Mg5ZnO6 in C2/m (at 600 K) was studied in r2SCAN meta-GGA, where its median phonon MFP for thermal transport equals 23 nm, its median group velocity vg of the heat carriers equals 5.2 km/s and its median lifetime of heat-carrying phonons equals 4.2 ps.

Al5O3N3 in No. 25 (temperature: 300 K) was studied in r2SCAN meta-GGA, where its median phonon MFP for thermal transport equals 120 nm, its median group velocity vg of the heat carriers equals 4.8 km/s and its median lifetime of heat-carrying phonons equals 23 ps.

Tl2CdGeTe4 in I-42m (at 300 K) was studied in r2SCAN+rVV10, where its median phonon MFP for thermal transport equals 2.8 nm, its median group velocity vg of the heat carriers equals 1.1 km/s and its median lifetime of heat-carrying phonons equals 2.8 ps.

Within r2SCAN+rVV10, Zn3Te2Se in No. 9 (temperature: 300 K) is found to have a median phonon MFP for thermal transport of 150 nm, a median group velocity vg of the heat carriers of 2.1 km/s and a median lifetime of heat-carrying phonons of 68 ps.

Within r2SCAN meta-GGA, MgAlON in No. 29 (temperature: 600 K) is found to have a median phonon MFP for thermal transport of 44 nm, a median group velocity vg of the heat carriers of 4.7 km/s and a median lifetime of heat-carrying phonons of 7.9 ps.

Cs3Y2Br9 in No. 167 (temperature: 300 K) was studied in r2SCAN+rVV10, where its median phonon MFP for thermal transport equals 4.6 nm, its median group velocity vg of the heat carriers equals 1.2 km/s and its median lifetime of heat-carrying phonons equals 3.5 ps.

Within r2SCAN+U, FeSc2SnO6 in No. 1 (temperature: 600 K) is found to have a median phonon MFP for thermal transport of 22 nm, a median group velocity vg of the heat carriers of 3.4 km/s and a median lifetime of heat-carrying phonons of 5.2 ps.

half-Heusler DyNiSb (temperature: 600 K) was studied in r2SCAN meta-GGA, where its median phonon MFP for thermal transport equals 14 nm, its median group velocity vg of the heat carriers equals 2.4 km/s and its median lifetime of heat-carrying phonons equals 6.4 ps.

Within r2SCAN meta-GGA, Eu2Sn2O7 in Fd-3m (at 600 K) is found to have a median phonon MFP for thermal transport of 68 nm, a median group velocity vg of the heat carriers of 3.4 km/s and a median lifetime of heat-carrying phonons of 13 ps.

Lu2GeO5 in No. 62 (temperature: 600 K) was studied in r2SCAN meta-GGA, where its median phonon MFP for thermal transport equals 42 nm, its median group velocity vg of the heat carriers equals 2.9 km/s and its median lifetime of heat-carrying phonons equals 11 ps.

ScAuGe in F-43m (at 300 K) was studied in r2SCAN meta-GGA, where its median phonon MFP for thermal transport equals 210 nm, its median group velocity vg of the heat carriers equals 2.2 km/s and its median lifetime of heat-carrying phonons equals 100 ps.

GaCr4Se8 in No. 216 (temperature: 300 K) was studied in r2SCAN meta-GGA, where its median phonon MFP for thermal transport equals 71 nm, its median group velocity vg of the heat carriers equals 2.1 km/s and its median lifetime of heat-carrying phonons equals 33 ps.

Within r2SCAN meta-GGA, Sr2ScTaO6 in No. 14 (temperature: 600 K) is found to have a median phonon MFP for thermal transport of 7.4 nm, a median group velocity vg of the heat carriers of 2.9 km/s and a median lifetime of heat-carrying phonons of 2.6 ps.

Within r2SCAN meta-GGA, Ba3MgRh2O9 in No. 194 (temperature: 300 K) is found to have a median phonon MFP for thermal transport of 31 nm, a median group velocity vg of the heat carriers of 2.6 km/s and a median lifetime of heat-carrying phonons of 11 ps.

Within r2SCAN+U, NiP2O7 in No. 4 (temperature: 300 K) is found to have a median phonon MFP for thermal transport of 18 nm, a median group velocity vg of the heat carriers of 3.3 km/s and a median lifetime of heat-carrying phonons of 4.8 ps.

Within r2SCAN meta-GGA, La3NiInS7 in No. 173 (temperature: 600 K) is found to have a median phonon MFP for thermal transport of 14 nm, a median group velocity vg of the heat carriers of 2.1 km/s and a median lifetime of heat-carrying phonons of 6.9 ps.

Within r2SCAN+rVV10, Nd4N2Te3 in No. 62 (temperature: 300 K) is found to have a median phonon MFP for thermal transport of 13 nm, a median group velocity vg of the heat carriers of 1.8 km/s and a median lifetime of heat-carrying phonons of 7.3 ps.

Within r2SCAN meta-GGA, Ag2FeGeS4 in No. 82 (temperature: 300 K) is found to have a median phonon MFP for thermal transport of 14 nm, a median group velocity vg of the heat carriers of 1.6 km/s and a median lifetime of heat-carrying phonons of 8.8 ps.

Within r2SCAN meta-GGA, Ti3Rh5 in No. 55 (temperature: 600 K) is found to have a median phonon MFP for thermal transport of 6.2 nm, a median group velocity vg of the heat carriers of 2.3 km/s and a median lifetime of heat-carrying phonons of 2.5 ps.

MgS in P63mc (at 300 K) was studied in r2SCAN meta-GGA, where its median phonon MFP for thermal transport equals 60 nm, its median group velocity vg of the heat carriers equals 3.2 km/s and its median lifetime of heat-carrying phonons equals 17 ps.

Within r2SCAN+rVV10, YbOBr in No. 129 (temperature: 300 K) is found to have a median phonon MFP for thermal transport of 11 nm, a median group velocity vg of the heat carriers of 2.2 km/s and a median lifetime of heat-carrying phonons of 6.0 ps.

Within r2SCAN meta-GGA, GePN3 in No. 4 (temperature: 600 K) is found to have a median phonon MFP for thermal transport of 130 nm, a median group velocity vg of the heat carriers of 4.7 km/s and a median lifetime of heat-carrying phonons of 24 ps.

Within r2SCAN+U, Sr3Fe2O4Cl2 in No. 139 (temperature: 300 K) is found to have a median phonon MFP for thermal transport of 6.7 nm, a median group velocity vg of the heat carriers of 2.7 km/s and a median lifetime of heat-carrying phonons of 3.1 ps.

Mg2HfO4 in No. 12 (temperature: 600 K) was studied in r2SCAN meta-GGA, where its median phonon MFP for thermal transport equals 42 nm, its median group velocity vg of the heat carriers equals 3.5 km/s and its median lifetime of heat-carrying phonons equals 11 ps.